Computed values

- freestanding anatase-phase (I41/amd) TiO2 nanosheet with (101) faces and 6 cation layers, 2×1 cell, bare, doped with 2 Lu for Ti and 1 O vacancy per 39 Å² cell, dopants in the outermost cation layer: LDA on r2SCAN+rVV10 geometries (remark: the same calculation in r2SCAN+rVV10 missed its lab check) E(Lu at site) − E(Lu at mid-film), negative if favorable -0.177 eV per Lu
- slab model of the monoclinic HfO2 (001) surface (P21/c, free-standing, 6 cation layers), 2×1 cell, bare, doped with 2 Lu for Hf and 1 O vacancy per 53 Å² cell, dopants in the outermost cation layer: PBEsol on r2SCAN+rVV10 geometries (remark: the same calculation in r2SCAN+rVV10 missed its lab check) E(Lu at site) − E(Lu at mid-film), negative if favorable -0.847 eV per Lu